* Na₂SiSe₃ (Cmc2₁): GGA-PBEsol computed electronic band gap 2.08 eV
* ZnCd₂Mg₃Se₆ (P3m1): M06-SX computed electronic band gap 2.30 eV
* FeLiI₄ (P2/m): HSE computed electronic band gap 0.91 eV
* Ga₂Ti (Cmmm), ε = +2.4% along [010], all other strain components zero: AM05 computed electronic band gap 0.00 eV
* CrNi2 (Pnma): HSE computed electronic band gap 0.00 eV
* Zn₃CoMg₂ (R3̄m): GGA-PBEsol computed electronic band gap 0.00 eV
* SnKCsF₆ (P312), same cell size and shape as CsTlSnF₆: HSE computed electronic band gap 7.65 eV
* CrVP (P3̄1m): optB86b-vdW computed electronic band gap 0.00 eV
* FeCoAl2 (P4/mmm), P4/mmm order with 67% unlike pairs: BEEF-vdW computed electronic band gap 0.00 eV
* YSbO₄ (I4₁/amd): DD-r²SCANH computed electronic band gap 5.36 eV
* Ga₂In (I4/mmm), +3% equibiaxial strain in (001): HSE12s computed electronic band gap 0.00 eV
* Zn₂Mg₂HgSeTe₄ (Cm): optPBE-vdW computed electronic band gap 0.31 eV
* InAl₃Au₂Ag (Amm2), same cell size and shape as AgCu₂Al₃In: HSE computed electronic band gap 0.00 eV
* ZrYNO₂ (I2₁2₁2₁), P = 8 GPa: DD-r²SCANH computed electronic band gap 3.91 eV
* TlSe-type GaInSe₂, uniaxially strained by +2.4% along [110]: HSE computed electronic band gap 0.30 eV
* stibnite (diantimony trisulfide), ε = +1.5% along [001], all other strain components zero: HSE06+D3(BJ) computed electronic band gap 1.86 eV; vs experiment: unstrained Sb2S3 (stibnite, Pnma): band gap 1.72 eV
* AlGaIn₅N₇ (R3m): MS0 computed electronic band gap 0.77 eV
* Co₈Pt (I4/mmm): PBEsol+DMFT computed electronic band gap 0.00 eV
* CrLa₂MgO₆ (R3̄), +0.8% equibiaxial strain in (0001): GGA-PBEsol computed electronic band gap 0.00 eV
* AuGe₄ (Ccce), -1.2% equibiaxial strain in (010): mBEEF computed electronic band gap 0.00 eV
* SnHf₃S₅Se₃ (P3m1): GW (G0W0@r²SCAN) computed electronic band gap 1.42 eV
* NiFeCaSi₂ (I4̄m2), -1% equibiaxial strain in (001): GGA-PBEsol computed electronic band gap 0.00 eV
* PdCo₃Fe (P1̄), P1̄ ordering, 62% unlike pairs: r²SCAN computed electronic band gap 0.00 eV
* Sc₄AsSb₂Bi (P2/m), P = 1 GPa: HSE computed electronic band gap 0.00 eV